Q: What does r2SCAN+U give for Bi1 Ca1 Cr1 O5 in Pbca?
A: The site moments (Cr) is 0.78 μB.

Q: What does r2SCAN give for Mn2 Rh3 Si1 in Cmmm?
A: The site moments (Si) is -0.03 μB.

Q: What does r2SCAN give for Cr1 Mn1 Pt1 Zn1 in F-43m?
A: The site moments (Cr) is -3.20 μB, the site moments (Mn) is 3.89 μB and the site moments (Pt) is 0.23 μB.

Q: What does r2SCAN give for Mn3 Ni1 V4 in Pmmm?
A: The site moments (Ni) is 0.37 μB.

Task: estimate the r2SCAN+rVV10 result for C₁₄H₂₀CuN₁₀O₈ in P-1.
Answer: site moments (Cu) 0.69 μB

Task: estimate the r2SCAN+rVV10 result for CaCuMnTe3 in P21/m.
Answer: site moments (Mn) 4.19 μB

Q: What does r2SCAN give for B2 TiIr?
A: The site moments (Ti) is 0.22 μB and the site moments (Ir) is 0.46 μB.

Q: What does r2SCAN+U give for Br8 K1 Pu2 in P-1?
A: The site moments (Pu) is 4.42 μB.

Task: estimate the r2SCAN result for Fe1 Ni9 Ti2 in P4/mmm.
Answer: site moments (Ti) -0.05 μB and site moments (Fe) 3.30 μB

Q: What does r2SCAN give for Na1 O6 Ta1 Yb2 in Pmn2₁?
A: The site moments (Yb) is 0.93 μB.

Q: What does r2SCAN+U give for NiCo2Ti3(PO4)6 in R3?
A: The site moments (Ni) is -1.73 μB.

Task: estimate the r2SCAN result for VRu2Ir in Amm2.
Answer: site moments (Ir) -0.08 μB